Computed values

GW (G0W0 from HSE06) run on LiBeP [F-43m] finished: computed smallest direct gap = 4.090 eV
DFT-r2SCAN run on BaSnWO6 [P312], on the lattice of BaPtWO6 finished: mean distance to the nearest neighbour = 2.021 Å, mean distance from the Sn site to its 6 nearest neighbours = 2.044 Å
AM05 run on SrMgRh2Ge2 [P-3m1] finished: volume = 19.0 Å³ per atom
r2SCAN+rVV10 run on MnRh [Pm-3m], +2.4% biaxial strain in the (110) plane finished: net magnetic moment = 2.10 μB per atom